| Compound | Symmetry | System | Method | Remark | Result |
|---|---|---|---|---|---|
| gas-phase dissociative ionization e⁻ + CF2=CFCH=CH2 → CF2CFCHCH⁺ (rearranged) + H + 2 e⁻ | - | parent molecule: 1,1,2-trifluoro-1,3-butadiene | ωB97M-V//ωB97X-D3(BJ) | - | thermochemical threshold energy at 0 K 11.87 eV |
| aqueous cleavage of the Si-Cl bond of Si(OSiH3)2(OH)-Cl (a cluster model of SiO2 with leftover Cl) by acid hydrolysis with H3O⁺ | - | plus 3 explicit H2O, etchant conc. 1 M, proceeding associatively | ωB97M-V/C-PCM//B3LYP-D4 | this method missed its lab check; the change with temperature is unreliable; probably too high, as the hydronium must stay beside the bond | log10 of the Eyring rate per bond in s⁻¹ (80 °C, 1 mol/L of etchant) -0.6; log10 of the Eyring rate per bond in s⁻¹ (160 °C, 1 mol/L of etchant) -0.2 |
| O-covered Ru(0001) (4.0 O atoms per nm² on the terrace) | - | etch step *RuO + *O → RuO2(g) (the Ru is an adatom, and takes O from the terrace), surface unit cell of 1.01 nm² | r2SCAN+rVV10 | not checked against measurements; a structure isn't fully relaxed; its electronic state is in doubt; the open-shell product is less sure | overall barrier (largest rise from any state to a later one, desorption included) 4.70 eV |
| the reaction MoO2F2* + Al* → MoO2F* + AlF* on Mo(110) | - | - | RPBE//rev-vdW-DF2 | - | activation barrier from the separately adsorbed reactants 0.15 eV |
| glassy Ga2O3 | - | O atom (bonded to 3 Ga; 3.18 Å from the defect) at an O vacancy (charge 0; the missing O was bonded to 3 Ga; nearest metals Ga at 1.5 Å, Ga at 1.7 Å, Ga at 2.0 Å, Ga at 2.8 Å and Ga at 3.1 Å) | LAK on r2SCAN geometries | such values missed their lab check; a learned potential made the glass | quadrupole coupling C_Q of ¹⁷O 4.58 MHz |
| Hf0.5Zr0.5O2:Ce (Pca2₁, Ce on 6.25% of cation sites) | - | ε = +1% (biaxial), (001) film, Hf15Zr15Ce2O64 SQS supercell, uniform P reversal along the tetragonal-mediated path | DFT-PBEsol | not checked against measurements; the tetragonal structure is no minimum here, so the path may pass by others | switching barrier 51.9 meV per formula unit; energy of the reversed state relative to the start, with the dopants left in place 2.8 meV per formula unit; spontaneous polarization (half the charge switched along c) 48.3 μC/cm² |
| Si(100)-(2×1), with one Cl on each dimer atom | - | etch step (*Si)2(*SiCl)Si• + CF4(g) → (*Si)2(*SiCl)SiF + CF3(g) (the dangling bond taking F from CF4), 1.18 nm² cell | r2SCAN+rVV10 | - | zero-point correction to the activation barrier (from the adsorbed state) -0.07 eV; zero-point correction to the transition-state energy (relative to the separated reactants) -0.06 eV; zero-point correction to the adsorption energy before reaction 0.01 eV; zero-point correction to the reaction energy (from the separated reactants to the separated products) -0.05 eV |
| amorphous InGaZnO4 | - | Zn atom (bonded to 4 O; 3.78 Å from the defect) at an O vacancy (charge +2; the missing O was bonded to 1 Ga and 3 Zn; nearest metals Zn at 2.1 Å, Zn at 2.6 Å, Zn at 2.7 Å, Ga at 2.9 Å and In at 3.5 Å) | HSE06 on r2SCAN geometries | such values missed their lab check; a learned potential made the glass | quadrupole coupling C_Q of ⁶⁷Zn 31.1 MHz |
| Sb-doped Si (Fd-3m, 3.12 at.% substitutional Sb, 1.5×10²¹ cm⁻³) | - | periodically repeated neutral dopants, lattice constants fixed at the undoped r2SCAN values, no SOC | HSE06 on r2SCAN geometries | this method missed its lab check | calculated change in the band gap (undoped host with as many electrons in jellium) -0.055 eV; optical effective mass (undoped host with as many electrons in jellium) 0.353 m_e; unscreened plasma energy (undoped host with as many electrons in jellium) 2.46 eV |
| amorphous Si3N4 with 4.3 NH2 and 4.3 NH per nm² | - | butanethiol adsorbed, 1.16 nm² cell | transition-state theory on ωB97M-V//r2SCAN+rVV10 | not checked against measurements; one patch of a glass that a learned potential made; the slab has a lower form | Arrhenius activation energy of molecular desorption (250 °C) 0.67 eV; log10 of the rate constant of molecular desorption in s⁻¹ (150 °C) 9.4; log10 of the rate constant of molecular desorption in s⁻¹ (250 °C) 10.9; log10 of the rate constant of molecular desorption in s⁻¹ (350 °C) 11.9; log10 of the rate constant of molecular desorption in s⁻¹ (450 °C) 12.7 |
| wurtzite GaN | P63mc | La on Ga's site, neutral, 1e20 defects/cm³, averaged over directions | r2SCAN + T-matrix and Boltzmann transport | this method missed its lab check | reduction of the lattice thermal conductivity at 300 K 62 %; added thermal resistivity at 300 K 6.8 m K/kW |
| polar orthorhombic (Pca2_1) ZrO2, Al on 6.25% of cation sites, Ce on 3.12% of cation sites, compensating O vacancies on 1.56% of O sites | - | σ = 0, single SQS configuration, Zr29Al2CeO63 | hybrid DFT (HSE06) | not checked against measurements | Hill bulk modulus 195 GPa; Hill shear modulus 90 GPa |
| reaction AlCpI* → AlI* + (Cp)* on Al/Ni-terminated NiAl(110) | - | - | harmonic transition-state theory on RPBE//rev-vdW-DF2 | the saddle has no imaginary mode on a rigid slab | log10 of the forward rate constant in s⁻¹ (200 °C) 1.6; log10 of the forward rate constant in s⁻¹ (300 °C) 3.3; log10 of the forward rate constant in s⁻¹ (400 °C) 4.5; log10 of the backward rate constant in s⁻¹ (300 °C, per site at unit coverages) 8.0 |
| amorphous Al2O3 surface with an OH density of 7.2 nm⁻² | - | reaction [C4H12NSi]* + Mo(cht)(CO)3 → [C4H12NSi]Mo(cht)(CO)2* + CO (Mo(cht)(CO)3 = tricarbonyl(cycloheptatriene)molybdenum) at a full inhibitor layer of bis(dimethylamino)dimethylsilane (bound by SiMe2(NMe2)2 + H* → SiC4H12N* + C2H7N; 1.8 per nm²), 1.11 nm² surface unit cell | optB88-vdW//r2SCAN+rVV10 | not checked against measurements; one patch of a glass that a learned potential made; the slab has a lower form | reaction energy (from the separated reactants to the adsorbed products) 0.69 eV; reaction energy (from the separated reactants to the separated products) 0.95 eV |
| amorphous In-Ga oxide (In:Ga = 1:1) | - | In atom (bonded to 6 O at 2.09 to 2.39 Å), defect-free, quenched sample 3 | HSE06 on r2SCAN geometries | such values missed their lab check, which had only other elements; a learned potential made the glass | quadrupole coupling C_Q of ¹¹⁵In -163 MHz |
| Os | P63/mmc, #194 | free-standing (10-10) slab, 0.71 nm thick,, N = 6 atomic layers, both surfaces ending in Os, truncated 0.79 Å above the next plane, T = 300 K, J ∥ [1-210], atomic-sphere-projected weights | DFT (r2SCAN) | magnetic here, unlike the bulk, perhaps spuriously; functionals differ widely on its moments | share of the ballistic conductance (layer 1 from the top) 20.9 %; share of the ballistic conductance (layer 2 from the top) 14.8 %; share of the ballistic conductance (layer 3 from the top) 14.3 % |
| Zn_Co in CoSi(100) (Co/Si-terminated, site depth 0.9 Å) | - | relaxed Zn position: off-site | rev-vdW-DF2 | this method missed its lab check on pure metals; the clean slab may be magnetic | substitution energy (Zn taken from solid Zn, Co returned to ferromagnetic solid Co) 0.91 eV |
| Pt1 Si1 | Pnma, #62 | free-standing (010) slab, 0.9 nm thick,, thickness of 5 atomic planes | PBEsol on rescaled r2SCAN geometries | not checked against measurements | excess energy over the bulk crystal (0 K) 0.351 eV/atom; excess energy per nominal surface area (0 K) 1.70 J/m² |
| P21/c monoclinic phase of Hf0.5Zr0.5O2 with Y dopants at 6.25% of cation sites and charge-neutralizing O vacancies at 1.56% of sites | - | epitaxial constraint: polar phase (001), biaxial strain +1%, orientation of lowest energy for this phase, 1 SQS, Hf15Zr15Y2O63 | DFT (LDA) | not checked against measurements | energy relative to the polar Pca21 film -32.2 meV per formula unit |
| low quartz (SiO2) | - | Sn_Si-V_O, N↑ − N↓ equivalent to 0 μB at q = +2 and 1 μB at q = +1 | DFT (r2SCAN) | it has rearranged away from the named sites; one charge is never the lowest (negative U); an unsure charge correction; one vibration describes it poorly; such values missed their lab check | Huang Rhys factor (charge +2, from the geometry of charge +1) 73; effective phonon energy (charge +2, along the +2/+1 configuration coordinate) 20 meV; Huang Rhys factor (charge +1, from the geometry of charge +2) 120; effective phonon energy (charge +1, along the +2/+1 configuration coordinate) 22 meV |
| (2×1) phase of H-covered Si(001) | - | reaction SiHCl(g) + H* → SiH2Cl* (insertion in a surface bond) at a surface Ge atom next to Si, surface cell area 2.36 nm² | r2SCAN+rVV10 | - | length of the new Si-Ge bond in the product 2.38 Å; length of the new Si-H bond in the product 1.48 Å |
| gas-phase dissociative electron attachment e⁻ + GaH2(OMe) → GaH(OMe) + H⁻ | - | - | CCSD(T)//ωB97X-D3(BJ) | not checked against measurements | thermochemical threshold energy at 0 K 2.68 eV |
| zinc-blende BP | F-43m | Ta on B's site, charge +2, Ta relaxed off the site, no free-carrier scattering, 1e20 defects/cm³ | r2SCAN + T-matrix and Boltzmann transport | this method missed its lab check on dopants that give free carriers | lattice thermal conductivity at 300 K (free paths limited by boundaries to 20 nm) 23.5 W/(m K); lattice thermal conductivity at 300 K (free paths limited by boundaries to 100 nm) 45.0 W/(m K); lattice thermal conductivity at 300 K (free paths limited by boundaries to 1000 nm) 63.3 W/(m K) |
| LiIn | Fd-3m | r2SCAN structure | PBEsol + Boltzmann transport with a constant mean free path | not checked against measurements; the lattice has imaginary phonons at 295 K in one or more functionals | transverse orbital magnetoresistance Δρ/ρ (averaged over three axes, with field times mean free path at 100 T nm) 4.2 %; transverse orbital magnetoresistance Δρ/ρ (averaged over three axes, with field times mean free path at 1000 T nm) 130 %; longitudinal orbital magnetoresistance Δρ/ρ (averaged over three axes, with field times mean free path at 100 T nm) 2.8 %; longitudinal orbital magnetoresistance Δρ/ρ (averaged over three axes, with field times mean free path at 1000 T nm) 60 % |